crystal, symmetry, case, theory, remark, specific surface energy [J/m2]
K2TlBr3, Immm, "(010) surface, 6.5 Å film", DFT-PBEsol, -, 0.1
monoclinic Ga5Al7, C2/m, "(100)-oriented surface, 19.7 Å thick", hybrid DFT (HSE06), doubtful: it includes the strain energy of another functional's geometry, 0.7